Calculated properties

Crystal & Symmetry & Case & Method & Result \\
\hline
rhombohedral Zn$_2$Au$_2$Pd & #166 & - & DFT-PBEsol & calculated band gap 0.00 eV \\
monoclinic Ti$_3$SrO$_7$ & #11 & - & DFT-r2SCAN & calculated band gap 2.85 eV \\
orthorhombic Ti$_{12}$CO$_3$N$_2$ & #35 & at 5 GPa & DFT-r2SCAN & longest distance from Ti to its first shell of neighbours 2.093 Å; change in volume -2.325 % \\
trigonal Zn$_2$Ag$_2$Sr$_3$Sb$_4$ & #164 & - & optPBE-vdW & volume 29.0 Å³ per atom \\